Within r2SCAN meta-GGA, the Σ27 (115)[1-10] symmetric tilt grain boundary in CsCl-type RhAl is found to have a distance from the center of the largest interstitial hole to the nearest nucleus of 2.13 Å.
Within r2SCAN meta-GGA, the Σ97 (5 5 12)[1-10] symmetric tilt grain boundary in bcc Mo is found to have a distance from the center of the largest interstitial hole to the nearest nucleus of 2.10 Å.
Within r2SCAN meta-GGA, the Σ3 (110) twist grain boundary in fcc Ir is found to have a distance from the center of the largest interstitial hole to the nearest nucleus of 2.08 Å.
Within r2SCAN meta-GGA, the (-111) twin boundary in monoclinic HfO2 is found to have a distance from the center of the largest interstitial hole to the nearest nucleus of 2.10 Å.